DFT results

MnFeP2Te6 [R3, No. 146], two-dimensional crystal, 2L; rVV10; Fermi-level density of states: 0.610 states/eV per atom; spin polarization ratio near the Fermi energy: -47.81 %; largest single-site spin moment (m_max): 3.005 μB
tetragonal BaNi2As2 [I4/mmm], (101) surface, 11.6 Å film; DFT (PBE) (remark: doubtful); Fermi-level density of states: 0.691 states/eV per atom
AgSi4 [Fmmm, No. 69]; vdW-DF-cx; Fermi-level density of states: 0.289 states/eV per atom
NiSi [Pmmn, No. 59], (010) slab, 4.9 Å slab; PW91; Fermi-level density of states: 0.493 states/eV per atom
CuNi2I6 [C2/m], sheet, 1 layer; r2SCAN+rVV10 (remark: not the ground state); Fermi-level density of states: 0.454 states/eV per atom; spin polarization ratio near the Fermi energy: 4.79 %; largest single-site spin moment (m_max): 1.359 μB
PtNiGeSi [Pmn2_1, No. 31], (100) slab, 10.7 Å slab; DFT (PBEsol); Fermi-level density of states: 0.319 states/eV per atom
NiCu [P4/nmm, No. 129], (001) slab, 14.1 Å slab; WC; Fermi-level density of states: 1.324 states/eV per atom; spin polarization ratio near the Fermi energy: -66.73 %; largest single-site spin moment (m_max): 0.405 μB
delta′-Ti2N [I4_1/amd, No. 141], (110) slab, 10.2 Å slab; DFT (PBEsol); Fermi-level density of states: 0.765 states/eV per atom
gamma-TiCu [P4/nmm, No. 129], (100) slab, 9.2 Å slab; DFT (PBE); Fermi-level density of states: 0.775 states/eV per atom
WGeSi, (110) slab, approximately 14 Å thick, with Ti on the outermost Ge sites; DFT (r2SCAN); Fermi-level density of states: 0.475 states/eV per atom; spin polarization ratio near the Fermi energy: -43.24 %; largest single-site spin moment (m_max): 0.456 μB
TiGe [P6_3/mmc, No. 194], (0001) slab, 10.1 Å slab; DFT (PBE); Fermi-level density of states: 0.237 states/eV per atom
Mn2GaAl [Pmmm], (110) surface, 6.5 Å film; PW91; Fermi-level density of states: 0.739 states/eV per atom; spin polarization ratio near the Fermi energy: -42.55 %; largest single-site spin moment (m_max): 3.096 μB
CaF2-type CoSi2, (111) slab, 15.5 Å slab; DFT (PBE); Fermi-level density of states: 0.486 states/eV per atom
HfFeSe [F-43m, No. 216]; DFT (PBE); Fermi-level density of states: 0.085 states/eV per atom; Fermi velocity averaged over the Fermi surface: 2.111 10⁵ m/s
TiSnS2Se2 [P2/m, No. 10]; PBE+D3(BJ); Fermi-level density of states: 0.258 states/eV per atom
CoFe, (110) film, about 12 Å thick, with Ru for the outermost Fe; DFT (PBE); Fermi-level density of states: 0.780 states/eV per atom; spin polarization ratio near the Fermi energy: -40.85 %; largest single-site spin moment (m_max): 2.846 μB